DFT results

[PBEsol] CsCl-type CoSi: volumetric mass density = 6.919 g/cm³, ⟨dNN⟩ = 2.385 Å, lattice parameter a = 2.754 Å, mean bond length between the Si site and its 8 nearest neighbours = 2.385 Å [measured: CoSi (P213): density 6.56 g/cm³ (300 K)]